orthorhombic Cu₅Pd₆Ta (Cmmm) by DFT-r2SCAN → electric field gradient Vzz at Ta -4.81 ×10²¹ V/m², asymmetry parameter of the electric field gradient at Ta 0.74, absolute value of the nuclear quadrupole coupling constant of tantalum 368 MHz, highest ν_NQR(Ta) 74.3 MHz
Ra2HfS4 (I4/mmm) by r2SCAN+rVV10 → electric field gradient Vzz at Ra -6.51 ×10²¹ V/m², asymmetry parameter of the electric field gradient at Ra 0.00, electric field gradient Vzz at Hf -3.78 ×10²¹ V/m², asymmetry parameter of the electric field gradient at Hf 0.00, absolute value of the nuclear quadrupole coupling constant of hafnium 308 MHz, highest ν_NQR(Hf) 66.0 MHz
CsTl2AcBr6 (R3) by r2SCAN+rVV10 → electric field gradient Vzz at Cs 5.62 ×10²¹ V/m², asymmetry parameter of the electric field gradient at Cs 0.00, absolute value of the nuclear quadrupole coupling constant of cesium 0.466 MHz, highest ν_NQR(Cs) 0.100 MHz, electric field gradient Vzz at Ac 1.23 ×10²¹ V/m², asymmetry parameter of the electric field gradient at Ac 0.00
Y2Co2Zn15 (R-3m) by DFT-r2SCAN → electric field gradient Vzz at Y -0.96 ×10²¹ V/m², asymmetry parameter of the electric field gradient at Y 0.10, electric field gradient Vzz at Co 0.54 ×10²¹ V/m², asymmetry parameter of the electric field gradient at Co 0.27, absolute value of the nuclear quadrupole coupling constant of cobalt 5.45 MHz, highest ν_NQR(Co) 1.16 MHz
LaAc2CuS5 (Cmc21) by DFT-r2SCAN → electric field gradient Vzz at La -8.46 ×10²¹ V/m², asymmetry parameter of the electric field gradient at La 0.78, absolute value of the nuclear quadrupole coupling constant of lanthanum 42.1 MHz, highest ν_NQR(La) 8.44 MHz, electric field gradient Vzz at Cu 3.29 ×10²¹ V/m², asymmetry parameter of the electric field gradient at Cu 0.03
tetragonal Ag₃GaSr (I4mm) by DFT-r2SCAN → electric field gradient Vzz at Sr 0.32 ×10²¹ V/m², asymmetry parameter of the electric field gradient at Sr 0.00, absolute value of the nuclear quadrupole coupling constant of strontium 2.38 MHz, highest ν_NQR(Sr) 0.397 MHz, electric field gradient Vzz at Ga -0.94 ×10²¹ V/m², asymmetry parameter of the electric field gradient at Ga 0.00
tetragonal AgKLiPS₄ (I4̄) by DFT-r2SCAN → electric field gradient Vzz at S 18.9 ×10²¹ V/m², asymmetry parameter of the electric field gradient at S 0.31, absolute value of the nuclear quadrupole coupling constant of sulfur 31.8 MHz, highest ν_NQR(S) 16.2 MHz
monoclinic BiPd₈Te₂ (Cm) by DFT-r2SCAN → electric field gradient Vzz at Bi -33.1 ×10²¹ V/m², asymmetry parameter of the electric field gradient at Bi 0.90, absolute value of the nuclear quadrupole coupling constant of bismuth 337 MHz, highest ν_NQR(Bi) 52.3 MHz, electric field gradient Vzz at Te 8.33 ×10²¹ V/m², asymmetry parameter of the electric field gradient at Te 0.73
monoclinic GaP₂S₃Y₆ (C2/m) by DFT-r2SCAN → electric field gradient Vzz at Ga 7.48 ×10²¹ V/m², asymmetry parameter of the electric field gradient at Ga 0.28, absolute value of the nuclear quadrupole coupling constant of gallium 30.9 MHz, highest ν_NQR(Ga) 15.7 MHz, electric field gradient Vzz at P 0.81 ×10²¹ V/m², asymmetry parameter of the electric field gradient at P 0.14
Ba2AuGa3Al4 (P-4m2) by DFT-r2SCAN → electric field gradient Vzz at Ba -3.47 ×10²¹ V/m², asymmetry parameter of the electric field gradient at Ba 0.57, absolute value of the nuclear quadrupole coupling constant of barium 19.8 MHz, highest ν_NQR(Ba) 10.4 MHz
wurtzite AsIn by r2SCAN+rVV10 → electric field gradient Vzz at In 0.38 ×10²¹ V/m², asymmetry parameter of the electric field gradient at In 0.00, absolute value of the nuclear quadrupole coupling constant of indium 7.14 MHz, highest ν_NQR(In) 1.19 MHz, electric field gradient Vzz at As 0.74 ×10²¹ V/m², asymmetry parameter of the electric field gradient at As 0.00
monoclinic Cl₃H₆N₃ORu (P2₁/c) by r2SCAN+rVV10 → electric field gradient Vzz at Ru 8.51 ×10²¹ V/m², asymmetry parameter of the electric field gradient at Ru 0.28, absolute value of the nuclear quadrupole coupling constant of ruthenium 94.7 MHz, highest ν_NQR(Ru) 28.0 MHz, electric field gradient Vzz at O 8.09 ×10²¹ V/m², asymmetry parameter of the electric field gradient at O 0.04
Y2ScHfAs4 (P2/m) by DFT-r2SCAN → electric field gradient Vzz at Sc 0.42 ×10²¹ V/m², asymmetry parameter of the electric field gradient at Sc 0.64, absolute value of the nuclear quadrupole coupling constant of scandium 2.22 MHz, highest ν_NQR(Sc) 0.455 MHz, electric field gradient Vzz at Hf 2.51 ×10²¹ V/m², asymmetry parameter of the electric field gradient at Hf 0.51
hexagonal As₄MgMn₃Ru₃ (P6̄m2) by DFT-r2SCAN → electric field gradient Vzz at Mg 0.39 ×10²¹ V/m², asymmetry parameter of the electric field gradient at Mg 0.00, absolute value of the nuclear quadrupole coupling constant of magnesium 1.88 MHz, highest ν_NQR(Mg) 0.563 MHz, electric field gradient Vzz at Mn -3.58 ×10²¹ V/m², asymmetry parameter of the electric field gradient at Mn 0.16
monoclinic K₃Mn₂S₄ (C2/c) by r2SCAN+rVV10 → electric field gradient Vzz at Mn 3.98 ×10²¹ V/m², asymmetry parameter of the electric field gradient at Mn 0.34, absolute value of the nuclear quadrupole coupling constant of manganese 31.7 MHz, highest ν_NQR(Mn) 9.31 MHz
Sr5AuAs2O (Cmc21) by r2SCAN+rVV10 → electric field gradient Vzz at O -2.80 ×10²¹ V/m², asymmetry parameter of the electric field gradient at O 0.13, absolute value of the nuclear quadrupole coupling constant of oxygen 1.73 MHz, highest ν_NQR(O) 0.518 MHz